Compound; Symmetry; Case; Theory; Remark; Result
Al7As4Sb3; R3, #146; -; HLE17; -; hole conductivity effective mass (directional harmonic mean) 0.258 m₀
CuLi2IrH6; P-3m1; -; DFT (PBEsol); -; electron effective mass m* 0.52 m₀
TaIr2; Fd-3m; -; DFT (r2SCAN); -; "calculated density 19.75 g/cm³; avg. NN distance rNN 2.709 Å; lattice parameter a 7.245 Å; ⟨d⟩ from the Ir site to its 6 NNs 2.562 Å"
MnAu6Ag2; C2/m, #12; +2.4% biaxial strain in (100), no Poisson relaxation; DFT (r2SCAN); -; "avg. NN distance rNN 2.897 Å; shortest Ag–neighbor distance in the first coordination shell 2.903 Å; distance from silver to the furthest atom in its first coordination sphere 3.028 Å"
Au4InSn2Sb; I4/mmm, #139; -; DFT (PBEsol); -; volume 22 A^3/atom
LaPtSn2; P21/m, #11; -; DFT (PBEsol); -; electronic density of states near the Fermi level (within about 0.2 eV) 0.372 states/eV per atom
Sc2In3Ga2N7; I4mm, #107; -; PET-OMat-S (machine-learned potential); -; E_f -0.4 eV per atom
Cd6STe5; P3m1, #156; -; DFT (PBEsol); -; bulk modulus B 43 GPa
Na2ThSb2; P-3m1, #164; -; DFT (PBEsol); -; electron effective mass m* 0.50 m₀
Sc2O3; P-3m1, #164; -; CHGNet 0.3.0 (machine-learned potential); -; relative energy E_rel (reference: R-3c structure) 96.90 meV/atom
Ga3Al2P4Sb; Imm2, #44; under biaxial strain of +4.5% in the (001) plane; PET-OMAD-S (machine-learned potential); -; volume 23 A^3/atom
RbNa2Bi; Cmcm, #63; -; DFT (PBEsol); -; "transverse acoustic velocity vT in polycrystalline form 1.128 km s⁻¹; Debye temperature from elastic constants 109.3 K"
CrGa2; P6/mmm, #191; -; DFT (LDA); doubtful: it relaxed to a cell whose proportions differ from the given one's by over 8%; volume 13 A^3/atom
Nb2Co3Cu; R-3m, #166; -; PET-OMat-S (machine-learned potential); -; "elastic tensor component C44 77.69 GPa; isotropic Poisson ratio (VRH) 0.293; polycrystalline P-wave velocity 5.847 km s⁻¹; transverse acoustic velocity vT in polycrystalline form 3.164 km s⁻¹; Debye temperature from elastic constants 447.0 K"
BaSrCu2S2F2; P4mm, #99; -; DFT (LDA); doubtful; electron effective mass m* 0.51 m₀
MnRh5; Cmmm, #65; -; DFT (LDA); -; net magnetization 0.3 Bohr magnetons per atom
W3TiC2Ge2; P3m1, #156; -; PET-MAD-S 1.6 (machine-learned potential); without LO-TO splitting; highest optical phonon frequency at Γ 624 cm^-1
FeAl5Cd; Ama2, #40; -; DFT (PBEsol); -; volume 16 A^3/atom
Ba3SrRh2O9; P-3m1; -; PBEsol+DMFT; -; computed Eg 0.0 eV
V2Pt2Se5Te3; P3m1, #156; -; rVV10; -; "spin polarisation in the vicinity of the Fermi level 61.44 %; isotropic shear modulus μ (Hill approximation) 17.24 GPa; modulus of elasticity (Hill average) 45.83 GPa; elastic tensor component C11 95.19 GPa; elastic tensor component C12 51.78 GPa; elastic tensor component C13 30.53 GPa"
LuCoGa5; P4/mmm, #123; under uniaxial strain of -1.6% in the [110] direction; MACE-MPA-0 (machine-learned potential); -; volume 17 A^3/atom
ZrTi4O10; P-3m1, #164; -; rVV10; -; lowest Γ-point phonon frequency excluding acoustic modes (imaginary reported as negative) -108.3 cm^-1
Au8InSn2; C2/m, #12; under biaxial strain of -0.75% in the (001) plane; DFT (LDA); -; electronic density of states near the Fermi level (within about 0.4 eV) 0.328 states/eV per atom
Hg2SeTe; P-4m2; -; hybrid DFT (HSE06); doubtful: it includes the strain energy of another functional's geometry; E − E(I-42m ordering) 3.620 meV/atom
Chevrel-phase UMo6S8; -; under biaxial strain of +1% in the (10-10) plane; PBEsol+D3(BJ)-ATM; -; "electronic density of states near the Fermi level (within about 0.4 eV) 0.534 states/eV per atom; spin polarisation in the vicinity of the Fermi level 74.48 %"
MnMoS4Cl; P4/nmm, #129; -; rVV10; -; bulk modulus B 30 GPa
Mg2Zn3Se4Te; Imm2, #44; -; DFT (LDA); -; hole conductivity effective mass (directional harmonic mean) 0.644 m₀
CdGd3O; R-3m, #166; under uniaxial strain of -1% in the [0001] direction; DFT (r2SCAN); -; net magnetization 0.0 Bohr magnetons per atom
Fe3Co4Sn2; P-3m1; -; DFT (LDA); -; net magnetization 1.4 Bohr magnetons per atom
Au2PBi; I-42d, #122; in the In2PBi lattice; hybrid DFT (HSE06); -; computed Eg 0.0 eV
InS; Pnnm, #58; +2.25% [010]/[100] shear strain; DFT (r2SCAN); -; "median optical excitation energy 4.635 eV; E_strained − E_unstrained 1.203 meV/atom; shear stress 0.682 GPa"
SrCO3; R32, #155; -; RS-DDH; -; computed lowest direct bandgap 8.440 eV